We ran r2SCAN+rVV10 on Ba10N5IBr4 (R-3m) and found that its magnetic moment is 0.00 μB/atom. We ran HSE06+D3 on Hg4S3 (C2) and found that its magnetic moment is 0.00 μB/atom. When YBaCsCl6 (P-6, #174) is calculated with r2SCANh, the magnetic moment is 0.00 μB/atom. When ZnRb2SiO4 (I-4, #82) is calculated with r2SCANh, the magnetic moment is 0.00 μB/atom. We ran DFT (r2SCAN) on RbSbTe2 (R-3m, #166) and found that its magnetic moment is 0.00 μB/atom. When LiBO (Imma) is calculated with DFT (PBE), the magnetic moment is 0.00 μB/atom. When Rb2MgHgF6 (R-3m) is calculated with DFT (r2SCAN), the magnetic moment is 0.00 μB/atom. We ran DFT (r2SCAN) on CoV2B2 (Immm, #71) and found that its magnetic moment is 0.00 μB/atom.